DFT results

[HSE06] BaLa₂ZnS₅ (#140), (112) slab, a half-occupied layer of Zn₂S₂ termination above S, from the bulk band edges: ionization potential (IP) = 5.95 eV
[HSE06] Lu4Zr3O12 (P1), (1-32) surface, ending in Lu4Zr3O11 over O, from the bulk band edges: ionization potential (IP) = 6.61 eV
[HSE06] β-Sn₂P₂O₇, (010) slab, a half-occupied layer of O termination above Sn, from the bulk band edges: ionization potential (IP) = 7.48 eV
[r²SCAN] Cu2InAlSeS3 (P1), (10-1) surface, ending in S over Al, from the bulk band edges: ionization potential (IP) = 5.62 eV
[HSE06] Sr6TiO8 (Fm-3m), (100) surface, ending in Sr2TiO4 over O, from the bulk band edges: ionization potential (IP) = 5.07 eV
[r2SCAN+U] Mn3Fe4V6O24 (P-1), (01-1) surface, ending in O over half a plane of Mn2O2 and VO2, from the bulk band edges: ionization potential (IP) = 6.59 eV
[r2SCAN+rVV10] InSbS3 (Pnma), (102) surface, ending in S over InSbS, from the bulk band edges: ionization potential (IP) = 6.27 eV
[r²SCAN] CuScSnSeS₂ (#63), (010) slab, Sn termination above 2 S, from the bulk band edges: ionization potential (IP) = 4.55 eV